Computed values

1. SnSiO4 [F-43m, #216]: PW91 calculated lowest direct bandgap 2.983 eV
2. Mo2WS5Se [P3m1]: PBE+D3(BJ) orientationally averaged effective hole mass (harmonic average) 0.773 mₑ
3. InAlO3 [Cm, #8], (010) plane strained biaxially by -0.8%: GGA-PBEsol longest Al–neighbour distance in the first coordination sphere 2.025 Å, out-of-plane strain normal to (010) 0.427 %
4. Ti3N2O3 [Cm], -0.5% biaxial strain in the (010) plane: r²SCAN (remark: doubtful) orientationally averaged effective hole mass (harmonic average) 1.093 mₑ
5. HfV3N4 [P4/mmm, #123]: GFN1-xTB (tight binding) cell volume per atom 8.7 Å3/atom
6. PbSnSeTe [R3m, #160], (0001) plane strained biaxially by -1.2%: TPSS cell volume per atom 30.7 Å3/atom
7. Ba2TiTaO6 [P4/mmm, #123]: GGA-PBE lattice parameter along the a axis 4.068 Å, lattice parameter c 8.159 Å, density 7.372 g cm⁻³, mean nearest-neighbor separation 2.181 Å, shortest Ba–neighbor distance in the first coordination shell 2.802 Å, longest Ba–neighbour distance in the first coordination sphere 2.961 Å
8. LiSnV2F9 [C2/c, #15]: PBE+U cell volume per atom 14.0 Å3/atom